Within harmonic transition-state theory on RPBE//rev-vdW-DF2, the reaction SiFN(CH3)2* → SiN(CH3)2* + F* on Si-terminated C49-TiSi2(021) (axes a < c < b) is found to have a log10 of the forward rate coefficient in s⁻¹ at 200 °C of 7.3, a log10 of the forward rate coefficient in s⁻¹ at 300 °C of 8.5, a log10 of the forward rate coefficient in s⁻¹ at 400 °C of 9.4 and a base-10 logarithm of the per-site reverse rate constant in s⁻¹ at 300 °C and unit coverages of 4.9. SiIOCH(CH2N(CH3)2)(CH3)* → SiI* + dmap* on the Ni/Si-terminated NiSi(111) surface (dmap: 1-dimethylamino-2-propoxide) was studied in harmonic transition-state theory on optB88-vdW//rev-vdW-DF2 (remark: the same calculation in rev-vdW-DF2 missed its lab check on barriers; close to its periodic image, so may depend on the cell's size; the barrier may be too low, as DFT didn't follow the whole path), where its log10 of the forward rate coefficient in s⁻¹ at 200 °C equals 11.0, its log10 of the forward rate coefficient in s⁻¹ at 300 °C equals 11.2, its log10 of the forward rate coefficient in s⁻¹ at 400 °C equals 11.4 and its base-10 logarithm of the per-site reverse rate constant in s⁻¹ at 300 °C and unit coverages equals 3.5. the reaction Ru(EtCp)(dmpd)* + H* → Ru(dmpd)* + EtCpH* on Ru(10-15) (EtCpH: 1-ethylcyclopentadiene, dmpd: 2,4-dimethylpentadienyl) was studied in harmonic transition-state theory on rev-vdW-DF2 (remark: this method missed its lab check on barriers; the path may rise further; the barrier may be far too high, as the path may not begin at the reactant's lowest pose; only an estimate, as no saddle converged), where its log10(kf/s⁻¹) at 200 °C, per site at unit coverages equals -5.3, its log10(kf/s⁻¹) at 300 °C, per site at unit coverages equals -2.1, its log10(kf/s⁻¹) at 400 °C, per site at unit coverages equals 0.1 and its base-10 logarithm of the per-site reverse rate constant in s⁻¹ at 300 °C and unit coverages equals -13.1. the reaction SiIN(C(CH3)(NCH3))(CH3)* → Me-amd* + SiI* on Ni-terminated δ-Ni2Si(100) (axes b < a < c) (Me-amd: N,N'-dimethylacetamidinate) was studied in harmonic transition-state theory on r²SCAN+rVV10//rev-vdW-DF2 (remark: the same calculation in rev-vdW-DF2 missed its lab check on barriers; an adsorbate has partly split), where its log10 of the forward rate coefficient in s⁻¹ at 200 °C equals 4.4, its log10 of the forward rate coefficient in s⁻¹ at 300 °C equals 5.8 and its log10 of the forward rate coefficient in s⁻¹ at 400 °C equals 6.8. the reaction C2H2* → 2 CH* on Cu(111) was studied in harmonic transition-state theory on r²SCAN+rVV10//rev-vdW-DF2 (remark: the same calculation in rev-vdW-DF2 missed its lab check on barriers; the saddle has no imaginary mode on a rigid slab), where its log10 of the forward rate coefficient in s⁻¹ at 200 °C equals -9.3, its log10 of the forward rate coefficient in s⁻¹ at 300 °C equals -5.4, its log10 of the forward rate coefficient in s⁻¹ at 400 °C equals -2.6, its base-10 logarithm of the per-site reverse rate constant in s⁻¹ at 300 °C and unit coverages equals 10.4 and its log10 of the reactive sticking coefficient at 300 °C equals -5.7. Within harmonic transition-state theory on rev-vdW-DF2, the reaction Al(EtCp)I2* → AlI2* + (EtCp)* on Al/Ir-terminated IrAl(110) (remark: this method missed its lab check on barriers; the barrier may be too low, as DFT didn't follow the whole path; the barrier may be far too high, as the path may not begin at the reactant's lowest pose) is found to have a log10 of the forward rate coefficient in s⁻¹ at 200 °C of 3.6, a log10 of the forward rate coefficient in s⁻¹ at 300 °C of 5.3, a log10 of the forward rate coefficient in s⁻¹ at 400 °C of 6.5, a base-10 logarithm of the per-site reverse rate constant in s⁻¹ at 300 °C and unit coverages of 5.7 and a log10 of the reactive sticking coefficient at 300 °C of 0.0. the reaction WO2F* → WO2* + F* on W(110) was studied in harmonic transition-state theory on r²SCAN+rVV10//rev-vdW-DF2 (remark: the same calculation in rev-vdW-DF2 missed its lab check on barriers), where its log10 of the forward rate coefficient in s⁻¹ at 200 °C equals -1.4, its log10 of the forward rate coefficient in s⁻¹ at 300 °C equals 1.0, its log10 of the forward rate coefficient in s⁻¹ at 400 °C equals 2.7 and its base-10 logarithm of the per-site reverse rate constant in s⁻¹ at 300 °C and unit coverages equals 2.7. the adsorbed-state conversion of Ti(NH)F2 into Ti(HF)NF on (100)-oriented TiN with nitrogen/titanium surface termination was studied in harmonic transition-state theory on r²SCAN+rVV10//rev-vdW-DF2 (remark: the same calculation in rev-vdW-DF2 missed its lab check on barriers), where its log10 of the forward rate coefficient in s⁻¹ at 200 °C equals -18.3, its log10 of the forward rate coefficient in s⁻¹ at 300 °C equals -12.8, its log10 of the forward rate coefficient in s⁻¹ at 400 °C equals -8.9 and its log10(k_rev/s⁻¹) at 300 °C equals 10.2. Within harmonic transition-state theory on rev-vdW-DF2, the reaction Ir(MeCp)(cod)* → Ir(cod)* + (MeCp)* on Ir(211) (cod: 1,5-cyclooctadiene) (remark: this method missed its lab check on barriers) is found to have a log10 of the forward rate coefficient in s⁻¹ at 200 °C of 10.1, a log10 of the forward rate coefficient in s⁻¹ at 300 °C of 10.6, a log10 of the forward rate coefficient in s⁻¹ at 400 °C of 11.0, a base-10 logarithm of the per-site reverse rate constant in s⁻¹ at 300 °C and unit coverages of -4.1 and a log10 of the reactive sticking coefficient at 300 °C of 0.0. Within harmonic transition-state theory on RPBE//rev-vdW-DF2, the reaction CCHC* → CHC* + C* on Rh(111) precovered with 4.0 CO per nm² (in-plane cell area 1.01 nm²) is found to have a log10 of the forward rate coefficient in s⁻¹ at 200 °C of -0.2, a log10 of the forward rate coefficient in s⁻¹ at 300 °C of 2.2, a log10 of the forward rate coefficient in s⁻¹ at 400 °C of 4.0 and a base-10 logarithm of the per-site reverse rate constant in s⁻¹ at 300 °C and unit coverages of 4.3. Within harmonic transition-state theory on RPBE//rev-vdW-DF2, the reaction CF2O* → CFO* + F* on Co(0001) (remark: the reactant is unbound in this method, so this means little) is found to have a log10 of the forward rate coefficient in s⁻¹ at 200 °C of 11.5, a log10 of the forward rate coefficient in s⁻¹ at 300 °C of 11.8 and a log10 of the forward rate coefficient in s⁻¹ at 400 °C of 11.9. Within harmonic transition-state theory on rev-vdW-DF2, C2H2* dissociation to CHC* + H* at the (111) surface of molybdenum (remark: this method missed its lab check on barriers) is found to have a log10 of the forward rate coefficient in s⁻¹ at 200 °C of 8.8, a log10 of the forward rate coefficient in s⁻¹ at 300 °C of 9.6, a log10 of the forward rate coefficient in s⁻¹ at 400 °C of 10.2, a base-10 logarithm of the per-site reverse rate constant in s⁻¹ at 300 °C and unit coverages of 5.7 and a log10 of the reactive sticking coefficient at 300 °C of 0.0. the formation of CH3* and CH* from CH3CH* on the Mo/N-terminated (001) facet of β-phase Mo2N was studied in harmonic transition-state theory on rev-vdW-DF2 (remark: this method missed its lab check on barriers), where its log10 of the forward rate coefficient in s⁻¹ at 200 °C equals 6.6, its log10 of the forward rate coefficient in s⁻¹ at 300 °C equals 7.7, its log10 of the forward rate coefficient in s⁻¹ at 400 °C equals 8.6 and its base-10 logarithm of the per-site reverse rate constant in s⁻¹ at 300 °C and unit coverages equals 2.0. Within harmonic transition-state theory on rev-vdW-DF2, loss of one H atom from adsorbed AlHI2 to the surface, forming AlI2* and H*, on Al-terminated CuAl2(001) (θ phase) (remark: this method missed its lab check on barriers) is found to have a log10 of the forward rate coefficient in s⁻¹ at 200 °C of 8.1, a log10 of the forward rate coefficient in s⁻¹ at 300 °C of 8.9, a log10 of the forward rate coefficient in s⁻¹ at 400 °C of 9.5, a base-10 logarithm of the per-site reverse rate constant in s⁻¹ at 300 °C and unit coverages of 9.0 and a log10 of the reactive sticking coefficient at 300 °C of 0.0. the elementary step cyclo[CH(CH2CH3)CH2CH2CH2CH2]_ads → cyclo[C(CH2CH3)CH2CH2CH2CH2]_ads + H_ads at the Si-terminated CoSi2(111) surface was studied in harmonic transition-state theory on RPBE//rev-vdW-DF2 (remark: the reactant is unbound in this method, so this means little), where its log10 of the forward rate coefficient in s⁻¹ at 200 °C equals -2.8, its log10 of the forward rate coefficient in s⁻¹ at 300 °C equals -0.1 and its log10 of the forward rate coefficient in s⁻¹ at 400 °C equals 1.8. Within harmonic transition-state theory on RPBE//rev-vdW-DF2, the reaction Al(CH3)Cl2* → Al(CH3)Cl* + Cl* on Al/Co-terminated CoAl(110) (remark: the saddle is mainly another motion than the bond's breaking) is found to have a log10 of the forward rate coefficient in s⁻¹ at 200 °C of 12.0, a log10 of the forward rate coefficient in s⁻¹ at 300 °C of 12.0, a log10 of the forward rate coefficient in s⁻¹ at 400 °C of 12.1, a base-10 logarithm of the per-site reverse rate constant in s⁻¹ at 300 °C and unit coverages of 9.2 and a log10 of the reactive sticking coefficient at 300 °C of 0.0. Within harmonic transition-state theory on RPBE//rev-vdW-DF2, the dissociation step Si2H6(ad) → 2 SiH3(ad) on the TiSi(210) slab terminated by Si atoms (lattice constants b < c < a) (remark: an adsorbate has partly split) is found to have a log10 of the forward rate coefficient in s⁻¹ at 200 °C of 7.5, a log10 of the forward rate coefficient in s⁻¹ at 300 °C of 8.5 and a log10 of the forward rate coefficient in s⁻¹ at 400 °C of 9.2. TaBr4(ads) → TaBr3(ads) + Br(ads) on Si-terminated TaSi2(10-12) was studied in harmonic transition-state theory on RPBE//rev-vdW-DF2, where its log10 of the forward rate coefficient in s⁻¹ at 200 °C equals 12.4, its log10 of the forward rate coefficient in s⁻¹ at 300 °C equals 12.4 and its log10 of the forward rate coefficient in s⁻¹ at 400 °C equals 12.4. Within harmonic transition-state theory on r²SCAN+rVV10//rev-vdW-DF2, the surface reaction CH3NCH2_ads → CH3NCH_ads + H_ads on RhAl(110), Al/Rh termination (remark: the same calculation in rev-vdW-DF2 missed its lab check on barriers) is found to have a log10 of the forward rate coefficient in s⁻¹ at 200 °C of 12.7, a log10 of the forward rate coefficient in s⁻¹ at 300 °C of 12.8, a log10 of the forward rate coefficient in s⁻¹ at 400 °C of 12.9, a base-10 logarithm of the per-site reverse rate constant in s⁻¹ at 300 °C and unit coverages of 7.2 and a log10 of the reactive sticking coefficient at 300 °C of 0.0. Within harmonic transition-state theory on r²SCAN+rVV10//rev-vdW-DF2, SiH2F2(ads) → SiH2F(ads) + F(ads) on Si-terminated NiSi2(111) (remark: the same calculation in rev-vdW-DF2 missed its lab check on barriers) is found to have a log10 of the forward rate coefficient in s⁻¹ at 200 °C of 1.6, a log10 of the forward rate coefficient in s⁻¹ at 300 °C of 3.3, a log10 of the forward rate coefficient in s⁻¹ at 400 °C of 4.5, a base-10 logarithm of the per-site reverse rate constant in s⁻¹ at 300 °C and unit coverages of -2.4 and a log10 of the reactive sticking coefficient at 300 °C of -10.0. MoO2Br2(a) → MoO2Br(a) + Br(a) on Si-terminated t-MoSi2(112) predosed to a coverage of 12.1 O atoms/nm² (in-plane cell area 1.24 nm²) was studied in harmonic transition-state theory on r²SCAN+rVV10//rev-vdW-DF2 (remark: the same calculation in rev-vdW-DF2 missed its lab check on clean surfaces' barriers; the surface itself rearranges; the layer rearranges into a higher form than its reference, and a lower one may exist; it may split as it lands; the layer has a lower arrangement that the search missed; may include a further rebuilding of the surface), where its log10 of the forward rate coefficient in s⁻¹ at 200 °C equals -10.9, its log10 of the forward rate coefficient in s⁻¹ at 300 °C equals -7.2 and its log10 of the forward rate coefficient in s⁻¹ at 400 °C equals -4.6. Pt(CH3)2_ad → Pt(CH2)(CH3)_ad + H_ad on PtSi (011) (Si-terminated, axes b < a < c) was studied in harmonic transition-state theory on r²SCAN+rVV10//rev-vdW-DF2 (remark: the same calculation in rev-vdW-DF2 missed its lab check on barriers; a pose with a barely broken bond is lower), where its log10 of the forward rate coefficient in s⁻¹ at 200 °C equals -3.8, its log10 of the forward rate coefficient in s⁻¹ at 300 °C equals -1.0 and its log10 of the forward rate coefficient in s⁻¹ at 400 °C equals 1.0. the reaction Al(CH3)* → Al* + CH3* on Al/Sc-terminated Al3Sc(111) precovered with 9.5 C per nm² (1.16 nm² cell) was studied in harmonic transition-state theory on rev-vdW-DF2 (remark: this method missed its lab check on clean surfaces' barriers; the surface itself rearranges; the layer rearranges into a higher form than its reference, and a lower one may exist; the layer has a lower arrangement that the search missed; the barrier may be far too high, as the path may not begin at the reactant's lowest pose; may include a further rebuilding of the surface), where its log10 of the forward rate coefficient in s⁻¹ at 200 °C equals 0.3, its log10 of the forward rate coefficient in s⁻¹ at 300 °C equals 2.5 and its log10 of the forward rate coefficient in s⁻¹ at 400 °C equals 4.1. Within harmonic transition-state theory on optB88-vdW//rev-vdW-DF2, the elementary step CH3C(C)CH2* + * → CH2CC* + CH3* on Al-terminated RuAl(100) (remark: the same calculation in rev-vdW-DF2 missed its lab check on barriers; a stray imaginary mode, so a lower structure may lie near) is found to have a log10 of the forward rate coefficient in s⁻¹ at 200 °C of -0.8, a log10 of the forward rate coefficient in s⁻¹ at 300 °C of 1.7, a log10 of the forward rate coefficient in s⁻¹ at 400 °C of 3.4 and a base-10 logarithm of the per-site reverse rate constant in s⁻¹ at 300 °C and unit coverages of 2.3. Within harmonic transition-state theory on r²SCAN+rVV10//rev-vdW-DF2, Al3Ta(110), Al-terminated: cyclo[CCCHCHCH]* → CCHCHCHC* (remark: the same calculation in rev-vdW-DF2 missed its lab check on barriers) is found to have a log10 of the forward rate coefficient in s⁻¹ at 200 °C of 4.7, a log10 of the forward rate coefficient in s⁻¹ at 300 °C of 6.2, a log10 of the forward rate coefficient in s⁻¹ at 400 °C of 7.2 and a log10(k_rev/s⁻¹) at 300 °C of 9.3. Al(CH3)Br2* decomposition to AlBr2* + CH3* on an Al-terminated γ-TiAl(110) slab was studied in harmonic transition-state theory on r²SCAN+rVV10//rev-vdW-DF2 (remark: the same calculation in rev-vdW-DF2 missed its lab check on barriers; the slab's lower magnetic state isn't used), where its log10 of the forward rate coefficient in s⁻¹ at 200 °C equals 8.9, its log10 of the forward rate coefficient in s⁻¹ at 300 °C equals 9.5, its log10 of the forward rate coefficient in s⁻¹ at 400 °C equals 9.9, its base-10 logarithm of the per-site reverse rate constant in s⁻¹ at 300 °C and unit coverages equals 11.4 and its log10 of the reactive sticking coefficient at 300 °C equals 0.0. Within harmonic transition-state theory on rev-vdW-DF2, the reaction Ni(CH3N(CH3)CH2CHN(CH3)CH3)* → Ni* + CH3N(CH3)CH2CHN(CH3)CH3* on Al/Ni-terminated NiAl(110) (remark: this method missed its lab check on barriers; the saddle has no imaginary mode on a rigid slab; DFT didn't follow the whole path) is found to have a log10 of the forward rate coefficient in s⁻¹ at 200 °C of -0.3, a log10 of the forward rate coefficient in s⁻¹ at 300 °C of 1.9, a log10 of the forward rate coefficient in s⁻¹ at 400 °C of 3.4 and a base-10 logarithm of the per-site reverse rate constant in s⁻¹ at 300 °C and unit coverages of 6.4. Within harmonic transition-state theory on RPBE//rev-vdW-DF2, the elementary step SiBr2Cl* + * → SiBrCl* + Br* on tetragonal WSi2(112) with Si termination is found to have a log10 of the forward rate coefficient in s⁻¹ at 200 °C of 7.6, a log10 of the forward rate coefficient in s⁻¹ at 300 °C of 8.4, a log10 of the forward rate coefficient in s⁻¹ at 400 °C of 9.0 and a base-10 logarithm of the per-site reverse rate constant in s⁻¹ at 300 °C and unit coverages of 5.7.